CoPSe in P213, no. 198
functional: PET-OMat-S (machine-learned potential)
wavenumber of the lowest-lying optical phonon at the Brillouin zone centre (negative if imaginary): 161.7 cm-1

RbLiCaTe2 in I-4m2
functional: PET-OMAD-S (machine-learned potential)
volume: 35.5 Å^3/atom

ordered Mg0.25Cd0.75S in P-43m, no. 215
functional: LDA
average high-frequency dielectric constant: 5.756
polarization-averaged long-wavelength refractive index: 2.399
linear birefringence (e-ray index minus o-ray index): 0.000

ZrSn2S2Se4 in P3m1, no. 156
functional: HSE06+D3(BJ)
bulk modulus K: 42 GPa

Cr3Ga in Fm-3m, no. 225
functional: HSE12
wavenumber of the lowest-lying optical phonon at the Brillouin zone centre (negative if imaginary): 163.4 cm-1

AlB2P2As in Imm2, no. 44, +0.5% (100) biaxial strain
functional: MACE-MPA-0 (machine-learned potential)
strain energy per atom: 0.452 meV atom⁻¹
mean in-plane stress σ_∥ (positive = tensile): 0.974 GPa

ordered Hg0.25Zn0.75S0.25Se0.75 in P3m1, no. 156
functional: HSE06
calculated VBM–CBM gap: 1.15 eV

Rh5Sn3 in Cmmm
functional: PBEsol
remark: without LO-TO splitting
highest optical phonon frequency at Γ: 253 cm-1

ordered GaP0.2As0.6Sb0.2 in R3m, no. 160
functional: PET-OMat-S+D3(BJ) (machine-learned potential)
bulk modulus K: 63 GPa

TiNbMo4 in F-43m, no. 216
functional: HSE06
bulk modulus K: 232 GPa

Sb4Se3 in Pnma, no. 62, under an applied pressure of 0.5 GPa
functional: r2SCAN+D3(BJ)
remark: without LO-TO splitting
highest optical phonon frequency at Γ: 222 cm-1

CoIn2 in I4/mcm, no. 140
functional: SevenNet-0 (machine-learned potential)
bulk modulus K: 59 GPa